Within PET-OMAD-S+D3(BJ) (machine-learned potential), Cd2 Cu1 Ga1 Se4 (#31) is found to have a formation energy per atom of -0.42 eV/atom.